Computed values

Fe4Ti2O9 in P1, #1; r2SCAN+U; mean atoms-in-molecules (AIM) charge on Fe 1.70 e; mean atoms-in-molecules (AIM) charge on Ti 2.36 e; mean atoms-in-molecules (AIM) charge on O -1.28 e
Sr6Zn2Bi in Immm, #71; r²SCAN; mean atoms-in-molecules (AIM) charge on Sr 0.98 e; mean atoms-in-molecules (AIM) charge on Zn -1.84 e; mean atoms-in-molecules (AIM) charge on Bi -2.20 e
HfMnAu4 in P4/mmm; r²SCAN; mean atoms-in-molecules (AIM) charge on Hf 1.91 e; mean atoms-in-molecules (AIM) charge on Mn 1.05 e; mean atoms-in-molecules (AIM) charge on Au -0.74 e
Y7Fe2Te2 in Imm2, #44; r²SCAN; mean atoms-in-molecules (AIM) charge on Y 1.21 e; mean atoms-in-molecules (AIM) charge on Fe -2.58 e; mean atoms-in-molecules (AIM) charge on Te -1.65 e
Y5HfP6 in C2/m; r²SCAN; mean atoms-in-molecules (AIM) charge on Y 1.82 e; mean atoms-in-molecules (AIM) charge on Hf 1.96 e; mean atoms-in-molecules (AIM) charge on P -1.85 e
Sc3In3ZrSe8 in R-3m; r2SCAN+rVV10; mean atoms-in-molecules (AIM) charge on Sc 1.78 e; mean atoms-in-molecules (AIM) charge on In 0.69 e; mean atoms-in-molecules (AIM) charge on Zr 2.03 e; mean atoms-in-molecules (AIM) charge on Se -1.18 e
Ca4PdGe in C2/c, #15; r²SCAN; mean atoms-in-molecules (AIM) charge on Ca 1.24 e; mean atoms-in-molecules (AIM) charge on Pd -2.30 e; mean atoms-in-molecules (AIM) charge on Ge -2.65 e
ZrBi2 in Pnnm, #58; r2SCAN+rVV10; mean atoms-in-molecules (AIM) charge on Zr 1.33 e; mean atoms-in-molecules (AIM) charge on Bi -0.66 e
LiBeAsO4 in I-4, #82; r²SCAN; mean atoms-in-molecules (AIM) charge on Li 0.91 e; mean atoms-in-molecules (AIM) charge on Be 1.76 e; mean atoms-in-molecules (AIM) charge on As 2.87 e; mean atoms-in-molecules (AIM) charge on O -1.39 e
YCo9Al2 in P4/mbm, #127; r²SCAN; mean atoms-in-molecules (AIM) charge on Y 1.68 e; mean atoms-in-molecules (AIM) charge on Co -0.54 e; mean atoms-in-molecules (AIM) charge on Al 1.59 e
C3H10CdCl2O2S in Pna21, #33; r2SCAN+rVV10; mean atoms-in-molecules (AIM) charge on Cd 1.27 e; mean atoms-in-molecules (AIM) charge on H 0.13 e; mean atoms-in-molecules (AIM) charge on C 0.02 e; mean atoms-in-molecules (AIM) charge on O -1.25 e; mean atoms-in-molecules (AIM) charge on S 1.23 e; mean atoms-in-molecules (AIM) charge on Cl -0.67 e
C8H12N2O2 in P21/c, #14; r2SCAN+rVV10; mean atoms-in-molecules (AIM) charge on C 0.22 e; mean atoms-in-molecules (AIM) charge on H 0.06 e; mean atoms-in-molecules (AIM) charge on O -0.60 e; mean atoms-in-molecules (AIM) charge on N -0.67 e
EuNi2Ge2 in I4/mmm, #139; r²SCAN; mean atoms-in-molecules (AIM) charge on Eu 1.39 e; mean atoms-in-molecules (AIM) charge on Ni -0.29 e; mean atoms-in-molecules (AIM) charge on Ge -0.41 e
BaTe2 in C2/c, #15; r2SCAN+rVV10; mean atoms-in-molecules (AIM) charge on Ba 1.41 e; mean atoms-in-molecules (AIM) charge on Te -0.71 e
SrLaCuSeS2 in Cmcm, #63; r2SCAN+rVV10; mean atoms-in-molecules (AIM) charge on Sr 1.54 e; mean atoms-in-molecules (AIM) charge on La 1.86 e; mean atoms-in-molecules (AIM) charge on Cu 0.33 e; mean atoms-in-molecules (AIM) charge on Se -1.19 e; mean atoms-in-molecules (AIM) charge on S -1.27 e
CrIrO4 in I41md, #109; r2SCAN+U; mean atoms-in-molecules (AIM) charge on Cr 1.99 e; mean atoms-in-molecules (AIM) charge on Ir 2.00 e; mean atoms-in-molecules (AIM) charge on O -1.00 e